We ran r2SCAN meta-GGA on Mo₇W₅ in C2/m and found that its tungsten 5d density of states at the Fermi energy per eV per tungsten atom is 0.34 and its molybdenum 4d density of states at the Fermi energy per eV per molybdenum atom is 0.40.
When Rh₆RuCr₃ in P2₁/m is calculated with r2SCAN meta-GGA, the chromium 3d density of states at the Fermi energy per eV per chromium atom is 0.87, the ruthenium 4d density of states at the Fermi energy per eV per ruthenium atom is 0.95 and the rhodium 4d density of states at the Fermi energy per eV per rhodium atom is 0.82.